Calculated properties

At the DD-PBE0 level, self-trapped holes (a peroxide at charge +2) in amorphous In-Ga-Zn oxide (In:Ga:Zn = 5:1:3) (on atoms within a few Å of an O site at the top of the valence band, originally bonded to Zn at 1.90 Å, Zn at 1.94 Å, Zn at 1.95 Å, In at 2.64 Å, Fermi level at the conduction band minimum, against the perfect film) (remark: a learned potential made the glass; not checked against measurements, and a related check on crystals missed; one site in one model) shows an energy of formation for charge state +2 of 2.82 eV.
According to rev-vdW-DF2, COOH on Br/Mo(110) at an Br precoverage of 5.3 atoms/nm² (surface cell area 1.12 nm²) (remark: this method missed its lab check on clean surfaces; the layer rearranges into a higher form than its reference, and a lower one may exist) has a reaction energy to form it from the gases H2O, CH4 and H2 of 0.92 eV and an adsorption energy difference from the bare surface (positive if weaker) of 0.36 eV.
According to optB88-vdW//rev-vdW-DF2, Ti(CH2)(CH3)Cp2 adsorbed on N/Ti-terminated TiN(100) (remark: the same calculation in rev-vdW-DF2 missed its lab check) has a formation energy, ΔE_form, using solid Ti, CH4 gas and H2 gas as references of 10.90 eV.
At the r2SCAN meta-GGA level, an interstitial N2 molecule in amorphous Ga-Zn oxide (Ga:Zn = 5:1) (at a site beside a void where it rests at charge 0 as an N2 molecule, with N bonded to no metal, and N bonded to no metal, Fermi level at the conduction band minimum, against N2 gas) (remark: a learned potential made the glass; not checked against measurements; without dispersion; one site in one model) shows an energy of formation for charge state 0 of 0.76 eV.
According to r²SCAN+rVV10//rev-vdW-DF2, CHNH on the Hf/N-terminated (100) surface of HfN (remark: the same calculation in rev-vdW-DF2 missed its lab check; the program warned about an electronic state) has a reaction energy to form it from the gases CH4, NH3 and H2 of 0.95 eV.
At the rev-vdW-DF2 level, atomic H adsorbed on Rh(111) precovered with 11.9 H per nm² (1.01 nm² cell) (remark: this method missed its lab check on clean surfaces) shows a formation energy relative to H2(g) of -0.47 eV and an adsorption energy difference from the bare surface (positive if weaker) of 0.05 eV.
At the HSE06 (relaxed in HSE06) level, N-doped amorphous In-Ga-O (one N_O, In:Ga = 1:2) (O site whose first shell was Ga at 1.88, 1.94, 2.03 and 2.07 Å, electron chemical potential at the CBM, atomic chemical potentials set by ½N2 and ½O2) (remark: a learned potential made the glass; not checked against measurements, and a related check on crystals missed; one site in one model) shows an energy of formation for charge state +1 of 6.04 eV, an energy of formation for charge state 0 of 5.22 eV and an energy of formation for charge state -1 of 3.92 eV.
At the optB88-vdW//rev-vdW-DF2 level, cyclo[CH(SiCl)CHCHCHCH] adsorbed on Ni/Si-terminated NiSi(010) (axes b < a < c) (remark: the same calculation in rev-vdW-DF2 missed its lab check) shows an energy of formation from HCl(g), SiH4(g), CH4(g) and H2(g) of 2.71 eV.
At the HISS level, a-InGaZnO (In:Ga:Zn = 4:1:1) with one O atom replaced by F (O site originally coordinated by three In at 2.11, 2.11 and 2.11 Å, Fermi level at the CBM, relative to ½F2 and ½O2) (remark: a learned potential made the glass; not checked against measurements; one site in one model; may include the glass's own relaxation; in a larger cell the conduction band may take its electrons) shows an energy of formation for charge state -1 of 0.67 eV.
According to HISS, N-doped amorphous In-Ga-O (one N_O, In:Ga = 1:5) (O site originally coordinated by three Ga at 1.85, 1.90 and 1.91 Å, Fermi level at the CBM, relative to ½N2 and ½O2) (remark: a learned potential made the glass; not checked against measurements, and a related check on crystals missed; a single hole may be bound too weakly; one site in one model) has an energy of formation for charge state 0 of 4.50 eV.
According to optB88-vdW//rev-vdW-DF2, cyclo[C(CH3)(SiI)CHCHCHCH] adsorbed on Si-terminated ZrSi2(021) (axes c < a < b) (remark: the same calculation in rev-vdW-DF2 missed its lab check) has an energy of formation from CH4(g), SiH4(g), HI(g) and H2(g) of 4.44 eV.
According to rev-vdW-DF2, CH2N adsorbed on Al/Rh-terminated RhAl(110) (remark: this method missed its lab check) has a reaction energy to form it from the gases CH4, NH3 and H2 of 1.16 eV.